Computed values

Task: estimate the DFT-PBEsol result for C substituting for N (5-fold site) in Nb4N5 (I4/m) (1 in 20).
Answer: energy of substitution 1.84 eV

Task: estimate the DFT-PBEsol result for an As-for-P substitution (As_{P}) (next to 2 Sc and 4 Zr) in ScZrP2 (P4/mmm) (substitution level 1/16).
Answer: energy of substitution 0.49 eV